First-principles data

[rSCAN] MgHfRhGa (F-43m) (remark: doubtful: the k-mesh, or the interpolation on it, may be too coarse): 589 nm reflectivity = 37.73 %, index of refraction n for 589 nm light = 2.787, extinction coefficient at 589 nm = 1.887
[PBEsol] AgAu4Sn (C2/m): 589 nm reflectivity = 72.83 %, index of refraction n for 589 nm light = 1.705, extinction coefficient at 589 nm = 4.216, index of refraction n for 193 nm light = 1.482, extinction coefficient at 193 nm = 1.676
[WC] TiCuNiAl (F-43m): 589 nm reflectivity = 47.03 %, index of refraction n for 589 nm light = 3.239, extinction coefficient at 589 nm = 2.548, index of refraction n for 193 nm light = 1.488, extinction coefficient at 193 nm = 2.199
[HSE06+BSE] Sn2O3 (ditin trioxide) (R-3): 589 nm reflectivity = 17.44 %, index of refraction n for 589 nm light = 2.434
[PBEsol] V2AgS4 (Imm2): 589 nm reflectivity = 40.86 %, index of refraction n for 589 nm light = 3.751, extinction coefficient at 589 nm = 1.673, index of refraction n for 193 nm light = 1.402, extinction coefficient at 193 nm = 1.711
[r2SCAN] NiCoAl5 (P4/mmm): 589 nm reflectivity = 54.97 %, index of refraction n for 589 nm light = 2.851, extinction coefficient at 589 nm = 3.240, index of refraction n for 193 nm light = 1.049, extinction coefficient at 193 nm = 2.430
[PBEsol] AuB (Fmmm): 589 nm reflectivity = 33.21 %, index of refraction n for 589 nm light = 1.710, extinction coefficient at 589 nm = 1.702, index of refraction n for 193 nm light = 1.673, extinction coefficient at 193 nm = 1.789
[r2SCAN] Sc3RhNi2Si3 (Amm2): 589 nm reflectivity = 45.66 %, index of refraction n for 589 nm light = 3.282, extinction coefficient at 589 nm = 2.414, index of refraction n for 193 nm light = 1.812, extinction coefficient at 193 nm = 1.988
[MS2] ScPdSn (P-62m): 589 nm reflectivity = 51.62 %, index of refraction n for 589 nm light = 3.719, extinction coefficient at 589 nm = 2.912, index of refraction n for 193 nm light = 1.321, extinction coefficient at 193 nm = 2.169
[r2SCAN] CoIr2Ni3GeSi5 (Pmm2): 589 nm reflectivity = 46.71 %, index of refraction n for 589 nm light = 3.479, extinction coefficient at 589 nm = 2.460, index of refraction n for 193 nm light = 2.129, extinction coefficient at 193 nm = 2.416
[LDA] Rh4Cu5 (I4/mmm): 589 nm reflectivity = 69.75 %, index of refraction n for 589 nm light = 2.763, extinction coefficient at 589 nm = 4.730, index of refraction n for 193 nm light = 1.080, extinction coefficient at 193 nm = 1.809
[PBEsol] Ga2B2As3Sb (P1): 589 nm reflectivity = 41.15 %, index of refraction n for 589 nm light = 4.487, extinction coefficient at 589 nm = 0.625, index of refraction n for 193 nm light = 1.192, extinction coefficient at 193 nm = 2.786
[r2SCAN+rVV10] ordered Cd0.25Hg0.75S (Pm-3m): 589 nm reflectivity = 32.10 %, index of refraction n for 589 nm light = 3.574, index of refraction n for 193 nm light = 1.215, extinction coefficient at 193 nm = 1.573
[TM] Pd3Al (P4/mbm): 589 nm reflectivity = 62.68 %, index of refraction n for 589 nm light = 3.167, index of refraction n for 193 nm light = 1.424, extinction coefficient at 193 nm = 1.469
[PBEsol] kieserite-type H2NiSeO5, neutral H vacancy, calculated in a cell of 36 atoms: 589 nm reflectivity = 14.23 %, index of refraction n for 589 nm light = 2.136, extinction coefficient at 589 nm = 0.356, index of refraction n for 193 nm light = 1.757, extinction coefficient at 193 nm = 0.705
[BEEF-vdW] TiMnFeAl (F-43m) (remark: doubtful): 589 nm reflectivity = 57.88 %, index of refraction n for 589 nm light = 4.072, extinction coefficient at 589 nm = 3.597, index of refraction n for 193 nm light = 1.696, extinction coefficient at 193 nm = 1.738